Calculated properties

With r2SCAN meta-GGA, we obtain for CuAl2AsS2 (space group I-4m2) an E_form of -0.83 eV/atom.
Calculations on LaYV2O8 (space group I-4) with optB86b-vdW yield an E_form of -3.24 eV/atom.
With WC, we obtain for Ti6PdSb (space group Pm-3) (remark: doubtful: it includes the strain energy of another functional's geometry) an E_form of -0.39 eV/atom.
With DFT (PBEsol), we obtain for Ge5Sn3 (space group R3m) an E_form of 0.05 eV/atom.
Calculations on InAl4NAs4 (space group R3m) with PET-MAD-S 1.6 (machine-learned potential) yield an E_form of -0.51 eV/atom.
Calculations on HgAt (space group F-43m) with HSE06 hybrid DFT yield an E_form of -0.24 eV/atom.
With GAM, we obtain for Hf2Au2CuZnAl2 (space group P-4m2) an E_form of -0.15 eV/atom.
With rMS-RPBEl, we obtain for RhAuSn2 (space group P-3m1) (remark: doubtful: it includes the strain energy of another functional's geometry) an E_form of -0.40 eV/atom.
Calculations on Zr6AgGa (space group Pm-3) with SevenNet-l3i5 (machine-learned potential) yield an E_form of -0.16 eV/atom.
Calculations on ordered In0.5Ga0.5Al2NAs2 (space group Cm) with HSE06 hybrid DFT (remark: doubtful: it includes the strain energy of another functional's geometry) yield an E_form of -0.37 eV/atom.
With HSE06 hybrid DFT, we obtain for In2Sc3P3N2 (space group C2/m) (remark: doubtful: it includes the strain energy of another functional's geometry) an E_form of -0.82 eV/atom.
With r2SCAN meta-GGA, we obtain for HgCuSTe (space group R3m) an E_form of -0.11 eV/atom.
With MACE-MPA-0 (machine-learned potential), we obtain for ordered SrCdSi0.5Ge0.5 (space group P4mm) an E_form of -0.38 eV/atom.
With vdW-DF2, we obtain for CaMg2Ni2 (space group I4/mmm) an E_form of -0.30 eV/atom.
With r2SCAN meta-GGA, we obtain for ordered NiGa0.5Al0.5 (space group P6_3/mmc) an E_form of -0.47 eV/atom.
Calculations on Li2La4Pd3Pt3 (space group I4/mmm) with r2SCAN meta-GGA yield an E_form of -0.82 eV/atom.
With DFT-LDA, we obtain for ZnBiTe (space group Pmn2_1) an E_form of -0.01 eV/atom.
Calculations on MgGa2SiO6 (space group R3) with WC yield an E_form of -2.37 eV/atom.
With r2SCAN+D3(BJ), we obtain for WSTe (space group P-6m2) an E_form of -0.45 eV/atom.
Calculations on FeZn (space group Pm-3m) with r2SCAN meta-GGA yield an E_form of 0.13 eV/atom.
Calculations on YPO2F2 (space group P-4m2) with optB88-vdW yield an E_form of -2.66 eV/atom.
Calculations on Hf3FeCo2Pt6 (space group C2/m) with optB88-vdW (remark: doubtful: it includes the strain energy of another functional's geometry) yield an E_form of -0.82 eV/atom.
With DFT-LDA, we obtain for MgCuZn2O4 (space group Pmm2) (remark: doubtful: it includes the strain energy of another functional's geometry) an E_form of -1.54 eV/atom.
With r2SCAN meta-GGA, we obtain for Hf2ZrSe4Te2 (space group P3m1) (remark: doubtful: it includes the strain energy of another functional's geometry) an E_form of -1.37 eV/atom.
Calculations on YGa2Si2 (space group C2/m) with HSE06 hybrid DFT (remark: doubtful: it includes the strain energy of another functional's geometry) yield an E_form of -0.22 eV/atom.
Calculations on ScSe (space group P-6m2) with r2SCAN meta-GGA yield an E_form of -1.73 eV/atom.
Calculations on MgAg2SiSe4 (space group Pmn21) with WC (remark: doubtful: it includes the strain energy of another functional's geometry) yield an E_form of -0.48 eV/atom.
With MACE-MPA-0 (machine-learned potential), we obtain for Mg3Zn3GeO8 (space group C2/m) an E_form of -2.09 eV/atom.
Calculations on CaZnRuSi2 (space group I-4m2) with rSCAN (remark: doubtful: it includes the strain energy of another functional's geometry) yield an E_form of -0.48 eV/atom.
With BEEF-vdW, we obtain for YbRu2P2 (space group I4/mmm) an E_form of -1.00 eV/atom.
With DFT (PBEsol), we obtain for TaNb2TiN4 (space group P3m1) an E_form of -1.40 eV/atom.
With OFR2, we obtain for HfTi2Ru3 (space group P4/mmm) an E_form of -0.77 eV/atom.